Computed values

Q: What does DFT (LDA) give for MgCd2HgS4 (Pm) (+1.2% uniaxial strain along [001])?
A: The volume per atom is 24 Å^3/atom.